DFT results

B2 CoFe [Pm-3m], (110) surface, 7.9 Å film | DFT (PBEsol) | surface energy γ 2.6 J m-2